Simulation summary

Crystal & Case & Theory & Remark & Result \\
\hline
gas-phase reaction Si(NEtMe)4 → SiH(NEtMe)3 + MeN=CHMe & - & PBE0-D3(BJ) & not checked against measurements & activation enthalpy at 298 K (one step) 309.4 kJ/mol; activation entropy at 298 K and 1 bar (one step) -9 J/(mol K) \\
isolated neutral Sr–Hg atom pair & lowest electronic state found, relative to the separate atoms & scalar-relativistic MP2 & not checked against measurements & interaction energy (2.8 Å apart) 0.561 eV; interaction energy (3 Å apart) 0.231 eV; interaction energy (3.25 Å apart) 0.029 eV; interaction energy (3.5 Å apart) -0.055 eV \\
CH$_{3}$C(C)CH$_{3}$* → CH$_{3}$C(C)CH$_{2}$* + H* on Mo(110) & - & r2SCAN+rVV10//rev-vdW-DF2 & the same calculation in rev-vdW-DF2 missed its lab check & activation barrier from the adsorbed reactant 0.37 eV \\
perovskite SrTiO$_{3}$:Ba (3 Ba_Sr per 4 f.u.) & lowest arrangement found, (001) film at -1% biaxial strain, space group P4mm, pseudocubic axes a ≤ b & LDA & not checked against measurements; functionals give different space groups; for one orientation of the dopants & lattice constant a 3.885 Å; lattice constant b 3.885 Å; lattice constant c 3.973 Å; volume per formula unit 59.97 Å³; mean bond angle at the anions that join octahedra 175.6 degrees \\
Ti/C co-substituted wurtzite AlN (4.17% of cation sites Ti, 4.17% of anion sites C) & stress-free, one quasi-random Al46Ti2C2N46 cell & r2SCAN+rVV10 & - & mean Born effective charge of Al (perpendicular to c) 2.56 e; mean Born effective charge of Al (along c) 2.73 e; mean Born effective charge of Ti (perpendicular to c) 2.75 e; mean Born effective charge of Ti (along c) 3.58 e; mean Born effective charge of N (perpendicular to c) -2.58 e; mean Born effective charge of N (along c) -2.72 e \\
B1 MgO & substitutional barium impurity at the magnesium site, neutral & HSE06 (partly with r2SCAN force constants) + T-matrix & not checked against measurements & resonant phonon-scattering frequency 3.2 THz \\
HF adsorption on Si-terminated MnP-type RhSi(011), axes ordered b < a < c & - & RPBE//rev-vdW-DF2 & the same calculation in rev-vdW-DF2 missed its lab check & adsorption energy (negative if bound) -0.12 eV \\
amorphous InGaO_x (In/Ga = 1/1) & O atom (bonded to 1 In and 2 Ga; 2.90 Å from the defect) at an O vacancy (charge 0; the missing O was bonded to 2 In and 1 Ga; nearest metals Ga at 1.7 Å, In at 1.9 Å, In at 2.0 Å, Ga at 3.7 Å and In at 3.7 Å) & LAK on r2SCAN geometries & such values missed their lab check; a learned potential made the glass; the structure isn't a minimum in HSE06 & quadrupole coupling C_Q of ¹⁷O 5.36 MHz \\